{"formula": "CdPbSi2O7", "sg": "C2, no. 5", "xc": "DFT-PBE", "average nearest-neighbor distance at the 6-coordinate Pb site [Å]": 2.205}
{"formula": "Pb3SiO8", "sg": "C2/m, no. 12", "xc": "DFT-PBEsol", "average nearest-neighbor distance at the 6-coordinate Pb site [Å]": 2.168}
{"formula": "Pb7Se6Te", "sg": "C2/m, no. 12", "xc": "DFT-PBEsol", "average nearest-neighbor distance at the 6-coordinate Pb site [Å]": 3.077}
{"formula": "CoNiPbS4", "sg": "Cm, no. 8", "xc": "DFT-PBEsol", "average nearest-neighbor distance at the 6-coordinate Pb site [Å]": 2.735}